First-principles data

According to r²SCAN+rVV10, the band of the antisymmetric N-H stretch of weakly hydrogen-bonded NH2 bonded to Si (one mode per cell) at the reacting site after the step N-H* + N-Hf(NH2)3* → (N)2Hf(NH2)2* + NH3 (earlier: HfCl4 binds at N-H and loses Cl as HCl, then NH3 replaces the grafted group's Cl with NH2, releasing HCl (three times)) on β-Si3N4(0001) with 6.0 NH2 and 6.0 NH per nm² (1.5 nm² cell) (remark: such values missed their lab check in r2SCAN+rVV10; the product may have lower forms; rough for a hydrogen-bonded group) has a Morse estimate of the anharmonic vibrational wave number of 3457 cm-1.